First-principles data

Compound, System, Theory, Magnetic moment within the GeH's atomic spheres (at 11.8 fs) [μB], Magnetic moment within the GeH's atomic spheres (at 23.8 fs) [μB], Magnetic moment within the GeH's atomic spheres (at 38.8 fs) [μB], Magnetic moment within the GeH's atomic spheres (at 57.32 fs) [μB], Magnetic moment within the GeH's atomic spheres (at 82.86 fs) [μB], Magnetic moment within the GeH's atomic spheres (at 112.17 fs) [μB]
"Si0.5Ge0.5(100), with OH on each dimer's Si and H on its Ge, on alternate sides of the row", "recoil ejection of GeH from the surface, kick along the outward normal to the group GeH as a whole, which has 1 Ge-Ge and 2 Ge-Si bonds to the surface and whose Ge lies 2.12 Å below the highest atom, 1.22 nm² cell at 0 K, one trajectory after a recoil of 8.166 eV", r²SCAN molecular dynamics, 0.00, 0.00, 0.00, 0.00, 0.58, 0.68